We ran rev-vdW-DF2 on beta-PbO (space group Pbcm) (at 0.5 GPa) and found that its hole mass (harmonic mean over directions) is 2.046 m_e.